{"compound": "Sr3Ag9In2", "space_group": "Immm", "method": "r²SCAN", "interband contribution to ε_2 at 0.5 eV": 106, "interband contribution to ε_2 at 0.75 eV": 69, "interband contribution to ε_2 at 1 eV": 43, "interband contribution to ε_2 at 1.25 eV": 25, "interband contribution to ε_2 at 1.5 eV": 19, "interband contribution to ε_2 at 2 eV": 11}
{"compound": "RbNa(SH)2", "space_group": "I4/m", "method": "r2SCAN shifted to the HSE06 gap", "direct-transition absorption onset at α = 1 × 10⁴ cm⁻¹ [eV]": 4.77, "calculated absorption onset relative to the band gap [eV]": 0.32, "direct-transition absorption onset at α = 10 × 10⁴ cm⁻¹ [eV]": 5.40, "linear absorption coefficient (direct transitions, 589 nm) [per μm]": 0.00, "maximum theoretical PV efficiency for a 0.5-micrometer-thick absorber (direct absorption only) [%]": 0.0}
{"compound": "Al₄Au₃Cu₇", "space_group": "#12", "method": "r²SCAN", "D(E_F) [per eV per atom]": 0.28}
{"compound": "VNiRbO₄", "space_group": "#148", "method": "HSE06", "calculated direct gap E_g^dir [eV]": 4.17}